ferrous telluride (I4/m) was studied in DFT (r2SCAN), where its net magnetic moment μ equals 1.51 μB/atom.

the Fe-Pt-Ni compound Fe<sub>2</sub>Pt<sub>5</sub>Ni<sub>3</sub> (C2/m) (+2% uniaxial strain along [010], other dimensions held) was studied in DFT-PBEsol, where its net magnetic moment μ equals 0.96 μB/atom.

Within optB88-vdW, copper iron disulfide (I-4) (+4.5% uniaxial strain along [001]) is found to have a net magnetic moment μ of 0.00 μB/atom.

Within PBEsol+SOC, Sc<sub>2</sub>NiGaO<sub>6</sub> (scandium nickel gallium oxide) (R3) is found to have a net magnetic moment μ of 0.10 μB/atom.

Within DFT (r2SCAN), Ba3RuO5 (Immm) is found to have a net magnetic moment μ of 0.22 μB/atom.

Within optB88-vdW, the Mn-Au-Al compound Mn<sub>2</sub>Au<sub>3</sub>Al (P4mm) is found to have a net magnetic moment μ of 1.32 μB/atom.

GeMn<sub>4</sub>SiV<sub>2</sub> (P4/mmm) (P4/mmm order with 100% unlike pairs) was studied in r²SCAN+rVV10 (remark: doubtful), where its net magnetic moment μ equals 0.25 μB/atom.

Within DFT (r2SCAN), SrSc2FeO6 (R-3) is found to have a net magnetic moment μ of 0.20 μB/atom.

Fe3Au2 (P4/mmm) was studied in hybrid DFT (HSE06), where its net magnetic moment μ equals 1.96 μB/atom.

Within DFT-PBEsol, β-manganese monoboride (+0.75% biaxial strain in the (010) plane) is found to have a net magnetic moment μ of 0.89 μB/atom. In the lab, unstrained MnB (Pnma) shows a saturation moment per atom of 0.96 μB.

Within DFT-PBEsol, MnCoPdAu6 (Cm) is found to have a net magnetic moment μ of 0.68 μB/atom.

Within DFT-PBEsol, CeCu2Pb2 (I4/mmm) is found to have a net magnetic moment μ of 0.17 μB/atom.